{"compound": "Sc3ZnN2", "space_group": "P6_3/mmc", "system": "Mg_{Zn}, 1/8 substitution", "method": "DFT (PBEsol)", "electronic density of states near the Fermi level (within about 0.4 eV) [states/eV per atom]": 0.524}
{"compound": "Zr4GaGe7", "space_group": "C2", "system": "Hf substituting for Zr (next to 10 Ge), 1 in 16", "method": "hybrid DFT (HSE06)", "electronic density of states near the Fermi level (within about 0.4 eV) [states/eV per atom]": 0.195}
{"compound": "Ta4Nb2VC7", "space_group": "R3m", "method": "optB88-vdW", "electronic density of states near the Fermi level (within about 0.4 eV) [states/eV per atom]": 0.381}
{"compound": "Au8CuIn2", "space_group": "Immm", "method": "DFT (PBEsol)", "electronic density of states near the Fermi level (within about 0.4 eV) [states/eV per atom]": 0.323}
{"compound": "ordered Hf0.5Ti0.5Br3", "space_group": "P-31m", "method": "DFT (LDA)", "electronic density of states near the Fermi level (within about 0.4 eV) [states/eV per atom]": 0.509, "electron spin polarization in an energy window around EF [%]": 55.88, "highest spin magnetic moment among all atomic sites [μ_B]": 0.580}
{"compound": "FeCo2NiSe6", "space_group": "R3", "method": "DFT (PBEsol)", "electronic density of states near the Fermi level (within about 0.4 eV) [states/eV per atom]": 0.682}
{"compound": "1T-HfTe2", "space_group": "P-3m1", "system": "La_{Hf}, 1/9 substitution", "method": "r2SCAN+D3(BJ)", "electronic density of states near the Fermi level (within about 0.4 eV) [states/eV per atom]": 0.197}
{"compound": "Pt2Cu3", "space_group": "C2/m", "method": "MS0", "electronic density of states near the Fermi level (within about 0.4 eV) [states/eV per atom]": 0.658}
{"compound": "BaYPt2P2", "space_group": "P-3m1", "method": "DFT (PBEsol)", "electronic density of states near the Fermi level (within about 0.4 eV) [states/eV per atom]": 0.352}
{"compound": "Rb2NbI6", "space_group": "Fm-3m", "method": "r2SCAN+rVV10", "electronic density of states near the Fermi level (within about 0.4 eV) [states/eV per atom]": 0.764}
{"compound": "AuCu", "space_group": "R-3m", "system": "Pt_{Au}, 1/16 substitution", "method": "hybrid DFT (HSE06)", "electronic density of states near the Fermi level (within about 0.4 eV) [states/eV per atom]": 0.250}
{"compound": "HfPtNiZn", "space_group": "I-4m2", "method": "SG4", "electronic density of states near the Fermi level (within about 0.4 eV) [states/eV per atom]": 0.478}
{"compound": "SrYGa", "space_group": "P4/nmm", "method": "DFT (PBEsol)", "electronic density of states near the Fermi level (within about 0.4 eV) [states/eV per atom]": 0.697}
{"compound": "FeCo2PdB4", "space_group": "P-1", "method": "HISS", "electronic density of states near the Fermi level (within about 0.4 eV) [states/eV per atom]": 0.140}
{"compound": "MnNi3Te4", "space_group": "P-43m", "method": "DFT (PBEsol)", "remark": "not the ground state; doubtful: the run may have ended in a false, metastable or unconverged electronic or spin state", "electronic density of states near the Fermi level (within about 0.4 eV) [states/eV per atom]": 0.849, "electron spin polarization in an energy window around EF [%]": 5.31, "highest spin magnetic moment among all atomic sites [μ_B]": 2.775}
{"compound": "InGa2NAs2", "space_group": "Imm2", "method": "AM05", "electronic density of states near the Fermi level (within about 0.4 eV) [states/eV per atom]": 0.094}
{"compound": "ScTiIrCo", "space_group": "F-43m", "system": "Nb substituting for Ti, 1 in 8", "method": "DFT (PBEsol)", "electronic density of states near the Fermi level (within about 0.4 eV) [states/eV per atom]": 0.717, "electron spin polarization in an energy window around EF [%]": 15.74, "net spin magnetization integrated over the cell [μ_B]": 8.217, "highest spin magnetic moment among all atomic sites [μ_B]": 1.075}
{"compound": "Y3Zr2N4", "space_group": "P-3m1", "system": "neutral Zr vacancy, 36-atom cell", "method": "DFT (PBEsol)", "electronic density of states near the Fermi level (within about 0.4 eV) [states/eV per atom]": 0.437}
{"compound": "hcp In", "method": "HSE03", "electronic density of states near the Fermi level (within about 0.4 eV) [states/eV per atom]": 0.440}
{"compound": "CaLaN4", "space_group": "C2", "method": "r2SCAN+D3(BJ)", "electronic density of states near the Fermi level (within about 0.4 eV) [states/eV per atom]": 0.447}
{"compound": "VCo", "space_group": "Pm-3m", "method": "r2SCAN+rVV10", "electronic density of states near the Fermi level (within about 0.4 eV) [states/eV per atom]": 0.676, "electron spin polarization in an energy window around EF [%]": 71.23, "highest spin magnetic moment among all atomic sites [μ_B]": 1.539}
{"compound": "Ga5AlN3As3", "space_group": "P3m1", "system": "Sn_{Ga} (site 5 of 5), 1/15 substitution", "method": "DFT (PBEsol)", "electronic density of states near the Fermi level (within about 0.4 eV) [states/eV per atom]": 0.142}
{"compound": "ScRhSi3", "space_group": "Cmmm", "method": "r2SCAN+D3(BJ)+SOC", "electronic density of states near the Fermi level (within about 0.4 eV) [states/eV per atom]": 0.403}
{"compound": "β-Mn-type Mo3Al2C", "system": "Tl_{Al}, 1/8 substitution", "method": "WC", "electronic density of states near the Fermi level (within about 0.4 eV) [states/eV per atom]": 0.671}
{"compound": "NbGe2", "space_group": "P3_212", "system": "vanadium-on-Nb substitution, 1/9 substitution", "method": "HISS", "electronic density of states near the Fermi level (within about 0.4 eV) [states/eV per atom]": 0.277}
{"compound": "Co5Ni3Si4", "space_group": "Pm", "system": "V_{Ni}⁰ (site 2 of 3), 24-atom supercell", "method": "HISS", "electronic density of states near the Fermi level (within about 0.4 eV) [states/eV per atom]": 0.283}
{"compound": "BaPt4Al6", "space_group": "P-6m2", "system": "Al_{Pt}⁰ (9-fold site), 33-atom supercell", "method": "r2SCAN+SOC", "electronic density of states near the Fermi level (within about 0.4 eV) [states/eV per atom]": 0.320}
{"compound": "Ti6Rh7Al16", "space_group": "Fm-3m", "system": "Cd substituting for Al (9-fold site), 1 in 16", "method": "DFT (PBEsol)", "electronic density of states near the Fermi level (within about 0.4 eV) [states/eV per atom]": 0.608}
{"compound": "Ca2RhGeSn", "space_group": "C2/m", "system": "neutral Ca vacancy (6-fold site), 30-atom cell", "method": "hybrid DFT (HSE06)", "electronic density of states near the Fermi level (within about 0.4 eV) [states/eV per atom]": 0.367}
{"compound": "Hf3Ta2NbC6", "space_group": "P-3m1", "system": "Pb_{Hf} (site 2 of 2), 1/9 substitution", "method": "DFT (r2SCAN)", "electronic density of states near the Fermi level (within about 0.4 eV) [states/eV per atom]": 0.277}
{"compound": "Mn2Ge", "space_group": "P6_3/mmc", "method": "DFT (PBEsol)", "electronic density of states near the Fermi level (within about 0.4 eV) [states/eV per atom]": 0.961, "electron spin polarization in an energy window around EF [%]": -11.50, "highest spin magnetic moment among all atomic sites [μ_B]": 2.157}
{"compound": "Ni6BSi2", "space_group": "P31m", "system": "V_{Si}⁰, 27-atom supercell", "method": "HSE12", "electronic density of states near the Fermi level (within about 0.4 eV) [states/eV per atom]": 0.341}